Simulation summary

Sr21La6O26 (space group Immm), (110) surface; r²SCAN; surface energy per unit area 0.51 J m⁻²
Sc2GaSi (space group Amm2), (111) surface; r²SCAN; surface energy per unit area 1.30 J m⁻²
Pd4H3 (space group Cmmm, orthorhombic), (1 1 0) surface; GGA-PBEsol; surface energy per unit area 1.04 J m⁻²
epsilon-titanium monoxide, (10-11) surface; GGA-PBEsol; surface energy per unit area 1.76 J m⁻²